Simulation summary

VReS3Se (space group P3m1) was studied in r2SCAN+D3(BJ) (remark: doubtful: a missing or small moment may come from starting with too little spin, or none; without LO-TO splitting), where its highest optical phonon frequency at Γ equals 434 cm-1.